At the r²SCAN+rVV10 level, a single Ni adatom on a clean WC(0001) slab terminated by W shows a shortest distance to an W atom at the transition state of the lowest-barrier hop of 2.39 Å, an adatom height at the transition state of the easiest hop, relative to the clean surface's outermost atom of 1.84 Å, a Bader charge at the transition state for the most favourable hop of -0.33 e and a magnitude of the adatom's Hirshfeld spin moment at the transition state of the lowest-barrier hop of 0.77 μB.